Simulation summary

When Ag2CdSiSe4 [#121] (-0.5% uniaxial strain along [001]) is calculated with DFT-HSE06, the theoretical band gap is 1.3 eV. We ran DFT-HSE06 on KTlS3 [#36] and found that its theoretical band gap is 1.8 eV. When LaRh2B2N [I4/mmm] is calculated with PBEsol+DMFT, the theoretical band gap is 0.0 eV. We ran DD-r²SCANH on Cs2KMoI6 [#225] and found that its theoretical band gap is 4.1 eV. When Zr2VW [#166] is calculated with LDA (VWN), the theoretical band gap is 0.0 eV. When Hf2Nb2CN3 [#65] is calculated with DFT-HSE06, the theoretical band gap is 0.0 eV. We ran DFT (LDA) on YZn2Ge [#123] (+1.6% biaxial strain in the (001) plane) and found that its theoretical band gap is 0.0 eV. We ran DD-RSH-CAM on B3 AlSb (-2.4% biaxial strain in the (001) plane) and found that its theoretical band gap is 1.5 eV. Experiment gives unstrained AlSb (sphalerite, F-43m) a band gap of 1.6 eV (298 K).